{"formula": "W2CrTe4Se2", "sg": "P3m1, No. 156", "case": "spins alternating (10-10) planes", "xc": "r2SCAN+rVV10", "volume [Å³/atom]": 24}